DFT results

[r2SCAN+U] NaNi₂CoO₆ (C2/m): nearest neighbours (Ni–O) = 1.86 Å, nearest neighbours (Co–O) = 1.89 Å, nearest neighbours (Na–O) = 2.42 Å
[DFT-r2SCAN] Nd₃Tb(PO₄)₄ (Cm): nearest neighbours (P–O) = 1.54 Å, nearest neighbours (Tb–O) = 2.35 Å, nearest neighbours (Nd–O) = 2.39 Å
[DFT-r2SCAN] Ca₂La₃Ir₂ (C2/m): nearest neighbours (La–Ir) = 2.88 Å, nearest neighbours (Ca–Ir) = 3.02 Å
[DFT-r2SCAN] Ta₄V₂Ga₃C₃ (C2/c): nearest neighbours (V–C) = 2.06 Å, nearest neighbours (Ta–C) = 2.15 Å, nearest neighbours (V–Ga) = 2.72 Å
[r2SCAN+rVV10] BiRhCl₆ (C2): nearest neighbours (Rh–Cl) = 2.35 Å, nearest neighbours (Bi–Cl) = 2.70 Å
[DFT-r2SCAN] Sc₅Au (C2/m): nearest neighbours (Sc–Au) = 2.83 Å, nearest neighbours (Sc–Sc) = 3.06 Å
[r2SCAN+U] AgCdFeF₆ (P4₂nm): nearest neighbours (Fe–F) = 1.94 Å, nearest neighbours (Cd–F) = 2.21 Å, nearest neighbours (Ag–F) = 2.35 Å
[r2SCAN+U] SrLaTi₂O₆ (I4̄2m): nearest neighbours (Ti–O) = 1.98 Å, nearest neighbours (La–O) = 2.53 Å, nearest neighbours (Sr–O) = 2.59 Å
[DFT-r2SCAN] NaIr₄S₈ (Cm): nearest neighbours (Ir–S) = 2.27 Å, nearest neighbours (Na–S) = 2.80 Å
[r2SCAN+rVV10] C₂₀H₂₄N₄O₆ (P1̄): nearest neighbours (H–N) = 1.02 Å, nearest neighbours (H–O) = 1.07 Å, nearest neighbours (C–H) = 1.08 Å, nearest neighbours (C–O) = 1.23 Å, nearest neighbours (C–C) = 1.33 Å, nearest neighbours (C–N) = 1.34 Å
[DFT-r2SCAN] TiWFe₄ (F4̄3m): nearest neighbours (Fe–Fe) = 2.39 Å, nearest neighbours (Ti–Fe) = 2.81 Å, nearest neighbours (W–Fe) = 2.81 Å
[DFT-r2SCAN] ScPtAl₄Ge₂ (R3̄m): nearest neighbours (Pt–Al) = 2.51 Å, nearest neighbours (Al–Ge) = 2.57 Å, nearest neighbours (Sc–Ge) = 2.84 Å
[DFT-r2SCAN] FePd₂Zn (P4/mmm): nearest neighbours (Pd–Zn) = 2.64 Å, nearest neighbours (Fe–Pd) = 2.67 Å
[DFT-r2SCAN] SrSc₄Au₅ (P4/mmm): nearest neighbours (Sc–Au) = 2.84 Å, nearest neighbours (Sr–Au) = 3.33 Å
[r2SCAN+rVV10] K₂PbInBr₅ (Cmc2₁): nearest neighbours (Pb–Br) = 2.96 Å, nearest neighbours (In–Br) = 3.03 Å, nearest neighbours (K–Br) = 3.19 Å
[r2SCAN+rVV10] C₁₆H₁₆N₄ (P1̄): nearest neighbours (H–N) = 1.01 Å, nearest neighbours (C–H) = 1.09 Å, nearest neighbours (C–N) = 1.15 Å, nearest neighbours (C–C) = 1.34 Å
[r2SCAN+rVV10] RbAgCdCl₄ (P2₁/m): nearest neighbours (Cd–Cl) = 2.43 Å, nearest neighbours (Ag–Cl) = 2.57 Å, nearest neighbours (Rb–Cl) = 3.26 Å
[r2SCAN+rVV10] Ca4PI5 (C2/m): nearest neighbours (Ca–P) = 2.84 Å, nearest neighbours (Ca–I) = 3.09 Å
[r2SCAN+rVV10] Cs₃Ca₂USe₆ (C2/m): nearest neighbours (U–Se) = 2.78 Å, nearest neighbours (Ca–Se) = 2.97 Å, nearest neighbours (Cs–Se) = 3.54 Å
[DFT-r2SCAN] Sc₂TiAl (P4/mmm): nearest neighbours (Sc–Al) = 3.05 Å, nearest neighbours (Sc–Ti) = 3.05 Å
[DFT-r2SCAN] Nb2Co5GaB2 (P4/mbm): nearest neighbours (Co–B) = 2.05 Å, nearest neighbours (Co–Ga) = 2.48 Å, nearest neighbours (Nb–B) = 2.49 Å
[DFT-r2SCAN] Ca₂RhIr₃Sb₄ (P4̄m2): nearest neighbours (Ir–Sb) = 2.58 Å, nearest neighbours (Rh–Sb) = 2.64 Å, nearest neighbours (Ca–Sb) = 3.40 Å
[r2SCAN+U] Li3CrF6 (C2/c): nearest neighbours (Li–F) = 1.83 Å, nearest neighbours (Cr–F) = 1.90 Å
[DFT-r2SCAN] WNi₂Si₃ (Pmc2₁): nearest neighbours (Ni–Si) = 2.24 Å, nearest neighbours (W–Si) = 2.50 Å
[DFT-r2SCAN] Fe₈Al₃ (R3̄m): nearest neighbours (Fe–Fe) = 2.43 Å, nearest neighbours (Fe–Al) = 2.48 Å
[DFT-r2SCAN] AgPb(CO3)2 (C2/c): nearest neighbours (C–O) = 1.28 Å, nearest neighbours (Ag–O) = 2.20 Å, nearest neighbours (Pb–O) = 2.43 Å
[DFT-r2SCAN] Yb₂ZnOsO₆ (C2/m): nearest neighbours (Os–O) = 1.97 Å, nearest neighbours (Zn–O) = 2.03 Å, nearest neighbours (Yb–O) = 2.24 Å
[r2SCAN+rVV10] CsKPdBr₄ (Pmmm): nearest neighbours (Pd–Br) = 2.46 Å, nearest neighbours (K–Br) = 3.39 Å, nearest neighbours (Cs–Br) = 3.61 Å
[r2SCAN+rVV10] KAg₂RhCl₆ (R3̄): nearest neighbours (Rh–Cl) = 2.35 Å, nearest neighbours (Ag–Cl) = 2.65 Å, nearest neighbours (K–Cl) = 3.09 Å
[DFT-r2SCAN] Tl₂FePuO₈ (P1̄): nearest neighbours (Fe–O) = 1.82 Å, nearest neighbours (Pu–O) = 1.88 Å, nearest neighbours (Tl–O) = 2.14 Å
[DFT-r2SCAN] Cu₂Zn₈Al (C2/m): nearest neighbours (Cu–Zn) = 2.59 Å, nearest neighbours (Zn–Zn) = 2.60 Å, nearest neighbours (Zn–Al) = 2.62 Å
[DFT-r2SCAN] V₄AuGaC₂ (P6̄m2): nearest neighbours (V–C) = 2.00 Å, nearest neighbours (V–Ga) = 2.70 Å, nearest neighbours (V–Au) = 2.81 Å